First-principles data

SevenNet-0 (machine-learned potential) predicts that VPtNi intermetallic (No. 15) (ε_biax = +2.4% in the (001) plane) has a V/N of 13 Å³ per atom.

GGA-PBE predicts that TiPtSi (F-43m) has a static dielectric constant ε0 of 23.

GW (G₀W₀@PBE) predicts that hexagonal La2O3 (+1% [11-20] uniaxial strain) has a theoretical bandgap of 5.1 eV. As measured, unstrained La2O3 (P-3m1) has a band gap of 6.0 eV.

GGA-PBEsol gives a sheet of Bi5SbTe9 (-0.5% biaxial strain in its plane) an effective mass of electrons of 0.09 m_e.